Calculated properties

With r2SCAN, we obtain for Bi2 Cd1 In1 Sr1 [R-3m] a ΔHf of -0.49 eV atom⁻¹. With PBEsol, we obtain for Ca7Ni20H23 [I4/mmm] a ΔHf of -0.35 eV atom⁻¹.